Relaxed structures from a DFT study of SiH3SiH2SiH2 adsorbed on Si-terminated MnP-type RhSi(011) (axes b < a < c) precovered with 8.8 Cl per nm²

They can include metastable forms and reference structures, such as a clean host or a free molecule. Learned potentials proposed many of the starting structures, and made any amorphous part.

A slab (Cl14H7Rh48Si51), relaxed in rev-vdW-DF2 with the first 48 atoms held:
120
Lattice="13.2151 0 0 -5.5688 11.9845 0 0 0 25" pbc="T T F"
Si 12.645 1.027 6
Si 5.431 1.414 6
Si 7.949 4.023 6
Si 0.735 4.41 6
Si 3.253 7.019 6
Si 9.255 7.406 6
Si -1.443 10.016 6
Si 4.559 10.403 6
Rh 10.353 0.718 6.726
Rh 1.421 2.201 6.726
Rh 5.657 3.714 6.726
Rh 9.94 5.197 6.726
Rh 0.961 6.71 6.726
Rh 5.244 8.194 6.726
Rh -3.735 9.707 6.726
Rh 0.548 11.19 6.726
Rh 3.475 0.243 6.992
Rh 7.711 1.756 6.992
Rh -1.221 3.239 6.992
Rh 3.015 4.752 6.992
Rh 7.298 6.235 6.992
Rh -1.681 7.748 6.992
Rh 2.602 9.231 6.992
Rh 6.838 10.744 6.992
Si 3.701 2.543 7.718
Si 9.702 2.93 7.718
Si -0.995 5.539 7.718
Si 5.006 5.926 7.718
Si 7.524 8.535 7.718
Si 0.31 8.922 7.718
Si 2.828 11.531 7.718
Si -4.386 11.918 7.718
Si 0.161 2.173 8.795
Si 6.162 2.559 8.795
Si 8.68 5.169 8.795
Si 1.466 5.556 8.795
Si 3.984 8.165 8.795
Si -3.23 8.552 8.795
Si -0.712 11.161 8.795
Si 5.289 11.548 8.795
Rh 6.848 0.35 9.521
Rh 11.084 1.863 9.521
Rh 2.152 3.346 9.521
Rh 6.388 4.859 9.521
Rh -2.544 6.343 9.521
Rh 1.692 7.856 9.521
Rh 5.975 9.339 9.521
Rh -3.004 10.852 9.521
Rh 4.231 1.407 9.793
Rh 8.448 2.938 9.792
Rh -0.459 4.404 9.797
Rh 3.749 5.93 9.787
Rh 8.047 7.39 9.789
Rh -0.945 8.927 9.788
Rh 3.356 10.395 9.85
Rh 7.571 11.914 9.802
Si 9.097 0.74 10.516
Si 1.952 1.068 10.505
Si 4.394 3.729 10.509
Si 10.483 4.061 10.504
Si -0.284 6.723 10.499
Si 5.759 7.07 10.538
Si 8.234 9.708 10.478
Si 1.075 10.056 10.508
Si 5.646 0.418 11.585
Si 11.611 0.766 11.61
Si 0.959 3.383 11.601
Si 6.93 3.809 11.591
Si 9.472 6.396 11.588
Si 2.264 6.828 11.617
Si 4.759 9.359 11.57
Si -2.454 9.804 11.591
Rh 3.354 0.095 12.301
Rh 7.626 1.601 12.319
Rh -1.349 3.072 12.305
Rh 2.924 4.58 12.315
Rh 7.18 6.09 12.318
Rh -1.772 7.579 12.286
Rh 6.709 10.511 12.346
Rh 0.67 1.106 12.472
Rh 4.991 2.623 12.483
Rh 9.217 4.145 12.471
Rh 0.302 5.601 12.463
Rh 8.832 8.625 12.465
Rh 2.478 9.097 12.471
Rh -0.167 10.137 12.482
Rh 4.537 7.133 12.644
Rh 4.095 11.609 12.584
Si 9.82 1.994 13.343
Si 2.754 2.234 13.322
Si -1.922 5.228 13.324
Si 0.396 7.929 13.307
Si 5.133 4.911 13.388
Si 6.649 8.224 13.371
Si -4.297 10.942 13.356
Si 1.803 11.313 13.359
H 2.366 8.887 14.12
H 3.923 6.845 14.205
H 4.142 11.603 14.259
Cl 6.37 1.988 14.397
Cl -0.494 2.057 14.392
Cl 1.69 5.019 14.407
Cl 8.07 5.107 14.393
Cl -3.004 7.959 14.378
Si 5.392 10.453 14.352
Cl -1.367 11.101 14.389
Si 3.975 8.543 14.556
Cl 9.691 2.02 15.42
Cl 2.778 2.146 15.385
Cl -1.859 5.135 15.388
Cl 0.324 7.925 15.39
Cl -4.362 10.939 15.428
Cl 5.079 4.825 15.471
Cl 6.885 8.034 15.479
Cl 1.79 11.202 15.458
H 5.892 11.009 15.642
Si 3.394 8.001 16.815
H 2.775 6.651 16.875
H 2.499 9.052 17.366
H 4.696 8.015 17.542

A slab (Cl14H7Rh48Si51), relaxed in rev-vdW-DF2 with the first 48 atoms held:
120
Lattice="13.2151 0 0 -5.5688 11.9845 0 0 0 25" pbc="T T F"
Si 12.645 1.027 6
Si 5.431 1.414 6
Si 7.949 4.023 6
Si 0.735 4.41 6
Si 3.253 7.019 6
Si 9.255 7.406 6
Si -1.443 10.016 6
Si 4.559 10.403 6
Rh 10.353 0.718 6.726
Rh 1.421 2.201 6.726
Rh 5.657 3.714 6.726
Rh 9.94 5.197 6.726
Rh 0.961 6.71 6.726
Rh 5.244 8.194 6.726
Rh -3.735 9.707 6.726
Rh 0.548 11.19 6.726
Rh 3.475 0.243 6.992
Rh 7.711 1.756 6.992
Rh -1.221 3.239 6.992
Rh 3.015 4.752 6.992
Rh 7.298 6.235 6.992
Rh -1.681 7.748 6.992
Rh 2.602 9.231 6.992
Rh 6.838 10.744 6.992
Si 3.701 2.543 7.718
Si 9.702 2.93 7.718
Si -0.995 5.539 7.718
Si 5.006 5.926 7.718
Si 7.524 8.535 7.718
Si 0.31 8.922 7.718
Si 2.828 11.531 7.718
Si -4.386 11.918 7.718
Si 0.161 2.173 8.795
Si 6.162 2.559 8.795
Si 8.68 5.169 8.795
Si 1.466 5.556 8.795
Si 3.984 8.165 8.795
Si -3.23 8.552 8.795
Si -0.712 11.161 8.795
Si 5.289 11.548 8.795
Rh 6.848 0.35 9.521
Rh 11.084 1.863 9.521
Rh 2.152 3.346 9.521
Rh 6.388 4.859 9.521
Rh -2.544 6.343 9.521
Rh 1.692 7.856 9.521
Rh 5.975 9.339 9.521
Rh -3.004 10.852 9.521
Rh 4.226 1.404 9.788
Rh 8.457 2.942 9.802
Rh -0.46 4.405 9.792
Rh 3.749 5.92 9.79
Rh 8.046 7.382 9.836
Rh -0.948 8.926 9.794
Rh 3.357 10.388 9.79
Rh 7.573 11.921 9.79
Si 9.106 0.725 10.47
Si 1.958 1.065 10.513
Si 4.417 3.711 10.535
Si 10.48 4.067 10.499
Si -0.297 6.726 10.501
Si 5.765 7.052 10.507
Si 8.219 9.716 10.51
Si 1.077 10.067 10.507
Si 5.64 0.418 11.609
Si 11.63 0.797 11.584
Si 0.962 3.389 11.594
Si 6.91 3.774 11.57
Si 9.459 6.352 11.611
Si 2.25 6.808 11.593
Si 4.774 9.396 11.583
Si -2.476 9.778 11.598
Rh 3.334 0.076 12.321
Rh 7.601 1.567 12.337
Rh -1.34 3.08 12.297
Rh 2.922 4.587 12.313
Rh -1.786 7.556 12.308
Rh 2.476 9.093 12.304
Rh 6.749 10.575 12.307
Rh 0.696 1.137 12.484
Rh 0.312 5.612 12.459
Rh 7.175 6.04 12.505
Rh 4.537 7.152 12.492
Rh 8.798 8.574 12.481
Rh -0.201 10.12 12.464
Rh 4.106 11.604 12.459
Rh 4.972 2.614 12.627
Rh 9.227 4.086 12.551
Si 9.836 1.887 13.34
Si -1.889 5.236 13.306
Si 0.421 7.955 13.324
Si -4.277 10.936 13.331
Si 1.854 11.276 13.324
Si 2.72 2.219 13.398
Si 5.057 4.968 13.38
Si 6.544 8.295 13.354
H 7.734 6.387 13.993
H 4.984 2.042 14.218
H 9.274 4.28 14.238
Si 6.695 2.455 14.345
Cl -0.502 2.107 14.387
Cl 1.658 4.971 14.389
Cl -3.03 7.952 14.4
Cl 3.332 8.132 14.396
Cl 5.475 10.961 14.384
Cl -1.311 11.137 14.408
Si 7.674 4.616 14.511
Cl 9.742 1.853 15.437
Cl -1.79 5.142 15.388
Cl 0.299 7.964 15.388
Cl 6.568 8.216 15.444
Cl -4.379 10.919 15.393
Cl 1.886 11.159 15.395
Cl 2.648 2.132 15.474
Cl 4.833 5.065 15.479
H 6.656 1.82 15.694
Si 8.203 5.35 16.723
H 9.019 6.591 16.713
H 8.959 4.21 17.316
H 6.929 5.55 17.465

A slab (Cl14Rh48Si48), relaxed in rev-vdW-DF2 with the first 48 atoms held:
110
Lattice="13.2151 0 0 -5.5688 11.9845 0 0 0 25" pbc="T T F"
Si 12.645 1.027 6
Si 5.431 1.414 6
Si 7.949 4.023 6
Si 0.735 4.41 6
Si 3.253 7.019 6
Si 9.255 7.406 6
Si -1.443 10.016 6
Si 4.559 10.403 6
Rh 10.353 0.718 6.726
Rh 1.421 2.201 6.726
Rh 5.657 3.714 6.726
Rh 9.94 5.197 6.726
Rh 0.961 6.71 6.726
Rh 5.244 8.194 6.726
Rh -3.735 9.707 6.726
Rh 0.548 11.19 6.726
Rh 3.475 0.243 6.992
Rh 7.711 1.756 6.992
Rh -1.221 3.239 6.992
Rh 3.015 4.752 6.992
Rh 7.298 6.235 6.992
Rh -1.681 7.748 6.992
Rh 2.602 9.231 6.992
Rh 6.838 10.744 6.992
Si 3.701 2.543 7.718
Si 9.702 2.93 7.718
Si -0.995 5.539 7.718
Si 5.006 5.926 7.718
Si 7.524 8.535 7.718
Si 0.31 8.922 7.718
Si 2.828 11.531 7.718
Si -4.386 11.918 7.718
Si 0.161 2.173 8.795
Si 6.162 2.559 8.795
Si 8.68 5.169 8.795
Si 1.466 5.556 8.795
Si 3.984 8.165 8.795
Si -3.23 8.552 8.795
Si -0.712 11.161 8.795
Si 5.289 11.548 8.795
Rh 6.848 0.35 9.521
Rh 11.084 1.863 9.521
Rh 2.152 3.346 9.521
Rh 6.388 4.859 9.521
Rh -2.544 6.343 9.521
Rh 1.692 7.856 9.521
Rh 5.975 9.339 9.521
Rh -3.004 10.852 9.521
Rh 8.442 2.938 9.712
Rh 8.071 7.409 9.733
Rh 4.224 1.389 9.755
Rh -0.461 4.406 9.798
Rh 3.747 5.932 9.803
Rh -0.945 8.927 9.785
Rh 3.365 10.392 9.791
Rh 7.575 11.923 9.788
Si 9.108 0.736 10.465
Si 1.957 1.075 10.507
Si 4.412 3.718 10.514
Si 10.464 4.058 10.509
Si -0.294 6.721 10.522
Si 5.787 7.062 10.482
Si 8.227 9.709 10.509
Si 1.089 10.068 10.514
Si 5.671 0.444 11.646
Si 11.642 0.797 11.596
Si 0.975 3.426 11.609
Si 9.449 6.373 11.643
Si 2.245 6.813 11.615
Si 4.775 9.375 11.604
Si -2.461 9.782 11.592
Si 6.968 3.803 11.696
Rh 7.703 1.575 12.163
Rh 7.135 6.141 12.181
Rh 3.353 0.104 12.266
Rh -1.331 3.076 12.307
Rh -1.773 7.57 12.29
Rh 2.469 9.107 12.327
Rh 6.748 10.559 12.294
Rh 4.992 2.617 12.438
Rh 2.946 4.597 12.352
Rh 0.708 1.15 12.488
Rh 9.244 4.13 12.456
Rh 0.307 5.625 12.508
Rh 4.521 7.141 12.499
Rh 8.826 8.613 12.486
Rh -0.203 10.129 12.454
Rh 4.139 11.6 12.469
Si 9.784 1.937 13.31
Si 2.767 2.259 13.303
Si 5.272 4.931 13.288
Si -1.959 5.23 13.337
Si 0.419 7.974 13.345
Si -4.279 10.949 13.343
Si 1.864 11.345 13.296
Si 6.616 8.173 13.358
Cl -0.49 2.11 14.394
Cl 1.708 4.989 14.422
Cl -3.021 7.944 14.385
Cl 3.369 8.135 14.403
Cl 5.492 10.94 14.381
Cl -1.365 11.109 14.358
Cl 5.577 4.675 15.315
Cl 2.955 2.15 15.358
Cl 9.574 2.085 15.357
Cl -1.965 5.129 15.4
Cl 0.308 8.001 15.406
Cl 6.677 8.077 15.416
Cl -4.394 10.965 15.404
Cl 1.776 11.428 15.354
